Computed values

crystal	system	method	remark	result
reaction Ir(C2H4)2(Cp)* → Ir(cyclo[CCHCHCHCH])(C2H4)2* + H* on Ir(111) precovered with 1.9 (Cp) per nm²	surface cell area 1.61 nm²	harmonic transition-state theory on optB88-vdW//rev-vdW-DF2	the same calculation in rev-vdW-DF2 missed its lab check on clean surfaces' barriers; the layer has a lower arrangement that the search missed; the barrier may be too high, as the path starts above the reactants' lowest state; any barrier to entering the layer is left out; may be too fast, as any rise to the separated fragments isn't counted	log₁₀ of the reaction probability per gas-surface collision at 300 °C, without blocking by the layer 0.0
reaction Rh(EtCp)(cod)* → Rh(cod)* + (EtCp)* on Rh(211) precovered with 11.2 H per nm²	1.78 nm² cell, cod: 1,5-cyclooctadiene	harmonic transition-state theory on optB88-vdW//rev-vdW-DF2	the same calculation in rev-vdW-DF2 missed its lab check on clean surfaces' barriers; may be too fast, as any rise to the separated fragments isn't counted	log₁₀ of the reaction probability per gas-surface collision at 300 °C, without blocking by the layer 0.0
H2O* → OH* + H* on Cp-precovered Ru(10-15) (1.8 Cp/nm²)	surface cell area 1.69 nm²	harmonic transition-state theory on r2SCAN+rVV10//rev-vdW-DF2	the same calculation in rev-vdW-DF2 missed its lab check on clean surfaces' barriers; any barrier to entering the layer is left out	log₁₀ of the reaction probability per gas-surface collision at 300 °C, without blocking by the layer -0.8
reaction Mo((CH3)3CN)2(N(CH3)2)2* → Mo((CH3)3CN)2(N(CH3)2)* + N(CH3)2* on Si-terminated tetragonal MoSi2(112) precovered with 1.8 (CH3)3CN per nm²	surface cell area 1.65 nm²	harmonic transition-state theory on r2SCAN+rVV10//rev-vdW-DF2	the same calculation in rev-vdW-DF2 missed its lab check on clean surfaces' barriers; the barrier may be far too high, as the path may not begin at the reactant's lowest pose; the surface itself rearranges; the layer rearranges into a higher form than its reference, and a lower one may exist; may be too fast, as any rise to the separated fragments isn't counted	log₁₀ of the reaction probability per gas-surface collision at 300 °C, without blocking by the layer -4.4
NbF5* → NbF4* + F* over Si-terminated NbSi2(10-12) in the presence of 3.3 N(CH3)2 per nm²	surface cell area 1.53 nm²	harmonic transition-state theory on rev-vdW-DF2	this method missed its lab check on clean surfaces' barriers; the surface itself rearranges; the search may have missed a lower arrangement of the layer; may be too fast, as any rise to the separated fragments isn't counted	log₁₀ of the reaction probability per gas-surface collision at 300 °C, without blocking by the layer 0.0
reaction Ni(CH2CHCH2)(Cp)* → Ni(Cp)* + CH2CHCH2* on Al/Ni-terminated NiAl(110) precovered with 22.4 Ni per nm²	surface cell area 0.94 nm²	harmonic transition-state theory on RPBE//rev-vdW-DF2	the surface itself rearranges; the layer rearranges into a higher form than its reference, and a lower one may exist; only an estimate, as no saddle converged; may be too fast, as any rise to the separated fragments isn't counted	log10 of the reactive sticking coefficient at 300 °C 0.0
(CH3)2NNH2* → N(CH3)2* + NH2* on Mo(110) precovered with 5.3 I atoms/nm²	surface cell area 1.12 nm²	harmonic transition-state theory on rev-vdW-DF2	this method missed its lab check on clean surfaces' barriers; the barrier may be too high, as the path starts above the reactants' lowest state; the layer rearranges into a higher form than its reference, and a lower one may exist; any barrier to entering the layer is left out; may be too fast, as any rise to the separated fragments isn't counted	log₁₀ of the reaction probability per gas-surface collision at 300 °C, without blocking by the layer -3.9
reaction Ru(C6H6)(chd)* → Ru(chd)* + C6H6* on Al-terminated RuAl(100) precovered with 16.1 H per nm²	1.61 nm² cell, chd: 1,3-cyclohexadiene	harmonic transition-state theory on RPBE//rev-vdW-DF2	any barrier to entering the layer is left out; DFT didn't follow the whole path; may be too fast, as any rise to the separated fragments isn't counted	log₁₀ of the reaction probability per gas-surface collision at 300 °C, without blocking by the layer -15.6